Computed values

C$_8$H$_{10}$N$_2$ (P2$_1$/c, monoclinic), under 6 GPa
functional: GW (G₀W₀@PBEsol)
calculated smallest direct gap: 8.308 eV